Ni2Al3 (space group P-3m1, no. 164), He diffusing interstitially, direction of minimum diffusion coefficient: [001] by PBEsol + harmonic transition-state theory on rescaled r²SCAN geometries and vibrations (remark: not checked against measurements) => common logarithm of the diffusion constant in m² s⁻¹ at 100 °C -56.3, common logarithm of the diffusion constant in m² s⁻¹ at 400 °C -33.3, common logarithm of the diffusion constant in m² s⁻¹ at 800 °C -22.7, apparent activation energy of the diffusion coefficient at 400 °C 3.82 eV, log10 of the diffusion pre-exponential factor D_0 (m²/s) at 400 °C -4.7
nitrogen substituting for germanium with added hydrogen close to the interface between GeO2 and Ge(001), at a depth of 4.0 Å in the Ge from interface 1 by TASK (remark: one site in one model; the same calculation in HSE06 missed its lab check) => 0/-2 CTL with respect to the VBM of Ge 0.38 eV
TiSi2(001) (Strukturbericht C54, clean surface), Br atom (bonded to Ti, and to Ti of the surface; Br-Ti 2.52 Å, Br-surface Ti 2.58 Å; one of 2 alike) of intact adsorbed TiBr4, surface coverage 0.64 nm⁻² by PBEsol ΔSCF on r²SCAN+rVV10 geometries (remark: its lab check passed, but had no case like this; the thin slab distorts; the surface is metastable, as it has a lower form; partly dissociated, with a bond stretched by over 18%) => Br 3d5/2 BE (vs. E_F, one-point calibration to experiment) 69.49 eV
IGZO (space group P2/m, no. 10), N substitutional on O neighboring a W substitutional on In, Ga and Zn ordered in rows, charge +1, spin 1/2, on the In site with 6 O at a mean 2.19 Å and the O site with 1 Ga and 3 In at a mean 2.15 Å, about Cs symmetry, nucleus: O with 1 W at 2.02 Å, 1 Zn at 2.04 Å and 2 In at 2.22 to 2.23 Å, 2.02 Å from the atom with the most spin, mean of 2 alike by r²SCAN on HSE06 geometries (remark: sensitive to the k-mesh; the sign means little, as η is near 1) => ¹⁷O NQCC -1.08 MHz